DFT results

monoclinic AgKSe2 [P21/c] was studied in r²SCAN+rVV10, where its magnetization M equals 0.00 μ_B/atom. rhombohedral IrReY2CaH12 [R3m] was studied in r²SCANh, where its magnetization M equals 0.00 μ_B/atom. awaruite (Ni3Fe) was studied in r²SCAN, where its magnetization M equals 1.33 μ_B/atom. When Ni3Fe (Pm-3m) is measured, the saturation moment per atom is 1.2 μB (Cu3Au type, 0 K, ordered state). trigonal InGeTe3 [P-31m] was studied in r²SCAN+rVV10, where its magnetization M equals 0.00 μ_B/atom. wurtzite LiBr [P63mc] was studied in r²SCAN, where its magnetization M equals 0.00 μ_B/atom. Within r²SCAN, rhombohedral TaGa6Sr6LiO18 [R-3] is found to have a magnetization M of 0.00 μ_B/atom. orthorhombic Sn2LiN3 [Cmc21] was studied in r²SCAN, where its magnetization M equals 0.00 μ_B/atom. orthorhombic YCa3Si4 [Pmm2] was studied in r²SCAN (remark: the magnetic order is undecided), where its magnetization M equals 0.10 μ_B/atom. hexagonal ZrNH [P-62m] was studied in r²SCAN, where its magnetization M equals 0.00 μ_B/atom. Li3Ag3PbBr8 [R-3m] was studied in r²SCAN+rVV10, where its magnetization M equals 0.00 μ_B/atom. Within r²SCAN+U, rhombohedral TiCaO3 [R-3] is found to have a magnetization M of 0.00 μ_B/atom. Within r²SCAN+U, CdV2O6 [Pbcn] is found to have a magnetization M of 0.00 μ_B/atom.